Computed values

r²SCAN gives Ir2RhMgSc4 (R-3m, no. 166) a colour CIELAB (L*) of 75, a colour CIELAB (a*) of 4, a colour CIELAB (b*) of 17 and a colour CIELAB (C*) of 17. r²SCAN predicts that NbPdAl2 (P4/mmm) has a colour CIELAB (L*) of 78, a colour CIELAB (a*) of 4, a colour CIELAB (b*) of 0.00 and a colour CIELAB (C*) of 4. r²SCAN predicts that Mg3Sr2Ba2 (R-3m, no. 166) has a colour CIELAB (L*) of 76, a colour CIELAB (a*) of 0.00, a colour CIELAB (b*) of 3 and a colour CIELAB (C*) of 3. r²SCAN predicts that ZnIrCa (Imma, no. 74) has a colour CIELAB (L*) of 79, a colour CIELAB (a*) of -2, a colour CIELAB (b*) of 9 and a colour CIELAB (C*) of 9. r²SCAN gives LaPd2BiSb (P4/nmm) a colour CIELAB (L*) of 75, a colour CIELAB (a*) of -3, a colour CIELAB (b*) of 3 and a colour CIELAB (C*) of 4. r²SCAN gives Dy4Ir7Ge6 (Im-3m) a colour CIELAB (L*) of 77, a colour CIELAB (a*) of -5, a colour CIELAB (b*) of 1 and a colour CIELAB (C*) of 5. r²SCAN predicts that GaTa4SiC2 (P-6m2, no. 187) has a colour CIELAB (L*) of 77, a colour CIELAB (a*) of 2, a colour CIELAB (b*) of 7 and a colour CIELAB (C*) of 7. r²SCAN gives Zr3NiCuAuAl3 (P-6) a colour CIELAB (L*) of 78, a colour CIELAB (a*) of 0.00, a colour CIELAB (b*) of 2 and a colour CIELAB (C*) of 2. r²SCAN gives Ru2La2CP2 (C2/m, no. 12) a colour CIELAB (L*) of 74, a colour CIELAB (a*) of 0.00, a colour CIELAB (b*) of 5 and a colour CIELAB (C*) of 5. r²SCAN predicts that Al4Au3CuSr2 (P-4m2, no. 115) has a colour CIELAB (L*) of 85, a colour CIELAB (a*) of -1, a colour CIELAB (b*) of 0.00 and a colour CIELAB (C*) of 1. r²SCAN+rVV10 predicts that BiInAg (Immm, no. 71) has a colour CIELAB (L*) of 90, a colour CIELAB (a*) of -1, a colour CIELAB (b*) of 3 and a colour CIELAB (C*) of 3. r²SCAN predicts that AlInBa2 (Amm2, no. 38) has a colour CIELAB (L*) of 72, a colour CIELAB (a*) of 1, a colour CIELAB (b*) of 1 and a colour CIELAB (C*) of 2.